According to DFT (r2SCAN), B19 TiPt [Pmma] has a ΔE_f of -1.00 eV atom⁻¹.